{"formula": "HgPbSSe", "sg": "Pmm2, #25", "case": "at 1.5 GPa", "xc": "DFT-PBEsol", "longest distance from Pb to its first shell of neighbours [Å]": 2.919, "change in volume [%]": -5.560}
{"formula": "Pb5SnS4Se2", "sg": "C2/m", "case": "+3% uniaxial strain along [010]", "xc": "DFT-PBE", "longest distance from Pb to its first shell of neighbours [Å]": 3.088, "mean transverse strain [%]": -0.899}